Calculated properties

a single S adatom on monolayer WS2 by HSE06//r2SCAN+rVV10 (remark: the same calculation in r2SCAN+rVV10 missed its lab check on barriers; assumes that the spin changes freely along the path) => minimum activation energy for surface diffusion by hopping 1.457 eV
bare In0.5Ga0.5As(110), C atom (bonded to 2 H, C and S) of intact adsorbed EtSH, coverage 0.69 per nm² by PBEsol ΔSCF on r2SCAN+rVV10 geometries (remark: not checked against measurements; the alloy is an ordered stand-in) => C 1s CLS relative to C bonded to 2 H, C and S in gas-phase ethanethiol -1.11 eV
interstitially incorporated W in amorphous Zr2Al2O7, charge 0, mean over cells' lowest sites by PBEsol on r2SCAN geometries (remark: not checked against measurements; a learned potential made the glass; an electronic state is unsure) => formation energy in the W-rich limit (bulk W reference) 4.12 eV, solution energy (atomic W reference) -5.03 eV
reaction Rh(EtCp)(chd)* → Rh(EtCp)* + chd* on Rh(111) precovered with 7.6 O per nm², 1.57 nm² cell, chd: 1,3-cyclohexadiene by RPBE//rev-vdW-DF2 (remark: the layer rearranges into a lower form than its reference; includes a transfer of charge that depends on the cell, and is probably overstated; the layer has a lower arrangement that the search missed; counts from the reactant's rearranged layer; the top may be too high, as its layer is in a higher form than the reactant's; the search may have missed a lower arrangement of the layer; DFT didn't follow the whole path) => transition-state energy relative to the adsorbed reactant 1.62 eV
bilayer of GaSe-type Ga2SSe (Se-Ga-Ga-S from the bottom) on ZrS2 in AbC AccA stacking, sites lettered from the bottom, anions in capitals, strained to a common lattice by DFT (LDA) (remark: not checked against measurements) => valence-band maximum (VBM) vs. vacuum above the slab -6.163 eV, E_CBM w.r.t. the vacuum above the top surface -5.655 eV
zinc-blende CdTe (F-43m), vacancy of Cd, in its lowest form at each charge by DD-r2SCAN (remark: not checked against measurements) => elastic dipole P at charge -2, Fermi level at the valence band maximum, with P_ij = P δ_ij (positive for expansion of the host) -7.7 eV
interstitial Co inside the layer in free-standing monolayer 1T-HfS2 by rev-vdW-DF2 (remark: the same atoms are lower as another defect; not checked against measurements) => binding energy of the free neutral atom to the sheet (positive if bound) 3.93 eV
α-cristobalite SiO2(101) with a single-silanol density of 4.9 nm⁻², band of the Hf-O stretch of O bonded to Hf and In (mixed with the bend of OH bonded to Si; one mode per cell) at the reacting site after the step In-O-H* + HfCl4 → In-O-HfCl3* + HCl (earlier: InMe3 binds at O-H and loses Me as CH4, then H2O replaces the grafted group's Me with OH, releasing CH4 (twice)), 1.6 nm² cell by DFT (PBEsol) (remark: another conformer than in r2SCAN+rVV10; the product may have lower forms) => average interatomic distance in the bonds that stretch 1.867 Å
NbSi2 (P6222), Ge on Nb's site, rich limits set by the pure elements or spontaneous vacancies, ignoring other compounds by PBEsol on r2SCAN geometries (remark: not checked against measurements) => Ge impurity formation energy in the Nb-rich limit, referenced to bulk Ge 4.69 eV, Ge impurity formation energy in the Si-rich limit, referenced to bulk Ge 2.72 eV
SiH2I adsorbed on Ni-terminated δ-Ni2Si(100) (axes b < a < c) precovered with 5.7 CO per nm², 1.05 nm² cell by rev-vdW-DF2 (remark: this method missed its lab check on clean surfaces; the layer rearranges into a higher form than its reference, and a lower one may exist; a pose with a barely broken bond is lower; an adsorbed state may be short-lived) => ΔΔE_ads vs. clean surface (positive = weaker binding) 0.73 eV
MoN(0001)/w-Al0.86B0.14N(0001)/MoN(0001) junction in short circuit with Mo termination of both electrodes, 8 cation planes thick, ordered alloy with zigzag chains of the rarer cation, NiAs-type MoN strained to fit the film, single domain by PBEsol with a finer k-mesh on r2SCAN+rVV10 geometries (remark: the same calculation in r2SCAN+rVV10 missed its lab check; the electrode is strained by up to 6.4%; an interface reacted; includes any change in the interface's bonding) => electron barrier change ΔΦ_n upon polarization switching (away from the electrode minus toward it) -0.19 eV
shorted SrNbO3(001)/KNbO3(001)/SrNbO3(001) MFM stack (tetragonal P4mm ferroelectric, SrO electrode termination), 17 cation planes thick, ending in NbO2, cubic perovskite SrNbO3 strained to fit the film, started as one domain, polarity named as it started, planes counted from the interface that the polarization points away from by r2SCAN+rVV10 (remark: not checked against measurements; the film split into two opposed domains, so its polarization and field are only means) => cation ⟨q_Bader⟩ in cation layer 1 2.72 e, cation ⟨q_Bader⟩ in cation layer 2 0.83 e, cation ⟨q_Bader⟩ in cation layer 3 2.79 e, cation ⟨q_Bader⟩ in cation layer 4 0.83 e, cation ⟨q_Bader⟩ in cation layer 5 2.82 e, cation ⟨q_Bader⟩ in cation layer 6 0.83 e
NiAl(110)/wz-ZnO(0001)/NiAl(110) stack in short circuit, 8 cation planes thick, CsCl-type NiAl strained to fit the film, abrupt single-domain model by r2SCAN+rVV10 (remark: not checked against measurements; carriers spilled into the film in r2SCAN+rVV10, so barriers and fields reflect a pinned band edge, not the interface) => polarization along the film normal for the mid-film geometry at zero electric field, with respect to the layered hexagonal structure 88.1 μC/cm², D at the film center 90.8 μC/cm²
clean InAs(001)-β2(2×4), reaction Si2H6(g) → SiH3* + SiH3* (dissociative adsorption) at the two atoms of one dimer (bare As and bare As), the dimer is a top one, 2.96 nm² cell by transition-state theory on r2SCAN+rVV10 (remark: this method missed its lab check on barriers) => log10 of the number of barrier crossings per second per free site from the gas at 1 Torr, 400 °C -8.2, log10 of the number of barrier crossings per second per free site from the gas at 1 Torr, 550 °C -6.2, log10 of the number of barrier crossings per second per free site from the gas at 1 Torr, 700 °C -4.8, log10(k/s⁻¹) from the adsorbed state at 400 °C -0.7, log10(k/s⁻¹) from the adsorbed state at 550 °C 1.7, log10(k/s⁻¹) from the adsorbed state at 700 °C 3.3
a-InGaZnO (In:Ga:Zn = 2:1:1), Ga atom (bonded to 4 O; 3.62 Å from the defect) at an O vacancy holding one H (charge -1; as H on metal; the missing O was bonded to 1 In, 1 Ga and 1 Zn; nearest metals Zn at 1.5 Å, Ga at 1.8 Å, In at 2.0 Å, Ga at 2.7 Å and Zn at 3.5 Å) by LAK on r2SCAN geometries (remark: such values missed their lab check; a learned potential made the glass; the structure isn't a minimum in HSE06; it may ionize in a larger cell; metals trap two of the electrons, and in HSE06 such forms are almost never as stable as charge +1) => NQCC C_Q for Ga-71 20.1 MHz
Mn-doped ZnO (P63mc, 1.39% of Zn sites substituted, 5.9×10²⁰ cm⁻³), periodic array of neutral dopants, at the undoped r2SCAN lattice, no spin-orbit coupling by TASK on r2SCAN geometries (remark: not checked against measurements; other states lie between the host-like edges) => theoretical bandgap shift upon doping, measured between the host-like band edges 0.053 eV